First-principles data

- C$_{13}$H$_{17}$N$_{3}$O$_{4}$ (space group No. 2): r2SCAN+rVV10 mean Bader charge (C) 0.53 e, mean Bader charge (H) 0.11 e, mean Bader charge (O) -1.25 e, mean Bader charge (N) -1.22 e
- CaMg$_{6}$ZnO$_{8}$ (space group No. 123): r2SCAN nearest neighbours (Zn–O) 2.02 Å, nearest neighbours (Mg–O) 2.07 Å, nearest neighbours (Ca–O) 2.17 Å